Simulation summary

When the band of the umbrella of CH3 bonded to C (mixed with the wag of CH2 bonded to C and N; 3 modes per cell) at the reacting site after the step O-H* + Hf(NEtMe)4 → O-Hf(NEtMe)3* + HNEtMe on alpha-cristobalite SiO2 (101) surface carrying 4.9 × 10¹⁴ single silanols/cm² (1.6 nm² surface cell) is calculated with rev-vdW-DF2 (remark: not checked against measurements; the product may have lower forms), the infrared intensity (per cell, field normal to the surface) is 5.5 km/mol.